{"compound": "GaN", "system": "(Zn_Ga + F_N) complex, charge 0, spin 1/2, about C1 symmetry, nucleus: Ga with 4 N at 1.94 to 1.95 Å, 3.15 Å from the atom with the most spin", "method": "PBEsol on HSE06 geometries", "remark": "this charge is never the stable one; the isotropic part lacks core polarization", "isotropic ⁶⁹Ga hyperfine coupling a [MHz]": 81.9, "axial ⁶⁹Ga hyperfine coupling b (A∥ = a + 2b) [MHz]": 2.82}
{"compound": "β-Ga2O3", "space_group": "C2/m", "system": "Li on Ga's site next to interstitial H, charge 0, spin 1/2, on the Ga site with 4 O at a mean 1.84 Å, about C1 symmetry, nucleus: Ga with 4 O at 1.82 to 1.89 Å, 1.89 Å from the atom with the most spin", "method": "r2SCAN on HSE06 geometries", "remark": "the isotropic part lacks core polarization; in a test radical the isotropic part was over 25% off the all-electron value", "isotropic ⁶⁹Ga hyperfine coupling a [MHz]": -79.8, "axial ⁶⁹Ga hyperfine coupling b (A∥ = a + 2b) [MHz]": 1.44}